With r2SCAN meta-GGA, we obtain for YSc2Ag6 (C2/m) a real part of the dielectric function at 633 nm of -0.78 and an imaginary permittivity ε″ at 633 nm of 16.